First-principles data

monoclinic HfO2 (P21/c), Si on Hf's site next to W on Hf's site, net spin 2 μB at charge 0 and 1 μB at charge -1, in a metastable form at charge -1
functional: r²SCAN
remark: from an extrapolated curve; such barriers missed their lab check, and real ones can be far lower
Eb,n (classical, CC diagram, q = 0 before capture): 0.06 eV
Eb (Marcus), electron capture, q = 0: 0.08 eV